SiGe (P63/mmc) / revPBE (remark: doubtful: it includes the strain energy of another functional's geometry) / energy per atom referenced to the Imm2 structure: 351.8 meV/atom
hexagonal SiC (silicon carbide) (P-6m2, hexagonal) / non-SCC DFTB (tight binding) / energy per atom referenced to the Imm2 structure: 716.8 meV/atom
ilmenite-type magnesium metasilicate / DFT-PBEsol / energy per atom referenced to the Imm2 structure: -134.3 meV/atom